Calculated properties

- LiScAuAl (space group F-43m): r2SCAN meta-GGA formation energy -0.70 eV/atom
- B2 AuZn (space group No. 221): r2SCAN meta-GGA formation energy -0.22 eV/atom; vs observed: formation enthalpy -46.1 kJ/mol, or -0.239 eV/atom (298 K)
- BaHfS3 (space group P63/mmc): r2SCAN meta-GGA formation energy -2.08 eV/atom
- half-Heusler TiNiSn: r2SCAN meta-GGA formation energy -0.58 eV/atom
- K$_{4}$PdH$_{4}$Te (space group No. 12): r2SCAN meta-GGA formation energy -0.61 eV/atom
- ThMgH$_{6}$ (space group No. 166): r2SCAN meta-GGA formation energy -0.40 eV/atom
- HgI$_{4}$ (space group No. 115): r2SCAN+rVV10 formation energy -0.11 eV/atom
- NaBa$_{2}$Au$_{3}$ (space group No. 164): r2SCAN meta-GGA formation energy -0.63 eV/atom
- Cu2BeSiS4 (space group I-42m): r2SCAN meta-GGA formation energy -0.70 eV/atom
- LuSCl (space group Pmmn): r2SCAN+rVV10 formation energy -2.47 eV/atom
- La$_{3}$Be$_{2}$Ga$_{3}$WO$_{14}$ (space group No. 150): DFT (PBEsol) formation energy -2.65 eV/atom
- La$_{6}$B$_{2}$C$_{3}$Br$_{3}$ (space group No. 10): r2SCAN meta-GGA formation energy -1.08 eV/atom
- GaTiO$_{3}$I (space group No. 148): r2SCAN meta-GGA formation energy -2.34 eV/atom
- K(NH$_{3}$)$_{2}$NH$_{2}$ (space group No. 20): r2SCAN+D3 formation energy -0.40 eV/atom
- Tm$_{2}$CdGe$_{2}$ (space group No. 127): r2SCAN meta-GGA formation energy -0.78 eV/atom
- Bi3Ir2I3 (space group R32): rev-vdW-DF2 formation energy 0.04 eV/atom